Simulation summary

Within r2SCAN, Y₄Rh₅In (space group P4/mmm, No. 123) is found to have a mean Y Bader volume of 14.3 Å3, a mean Rh Bader volume of 23.7 Å3 and a mean In Bader volume of 16.6 Å3.

Zr₄CoPt (space group I422, No. 97) was studied in r2SCAN, where its ΔH_f equals -0.48 eV atom⁻¹.

SrIrGe₂Si (space group I4mm, No. 107) was studied in r2SCAN, where its ω_p equals 4.36 eV, its square root of the mean-square Fermi velocity equals 6.60 ×10⁵ m/s, its electrical resistivity times electron MFP equals 18.0 ×10⁻¹⁶ Ω m², its ω_p,min equals 3.97 eV, its maximum Drude plasma frequency equals 5.05 eV and its ρλ product along the best axis equals 13.0 ×10⁻¹⁶ Ω m².

Y₂VPt₃Ge₄ (space group P-4m2, No. 115) was studied in r2SCAN, where its average volume per atom equals 18.4 Å3/atom.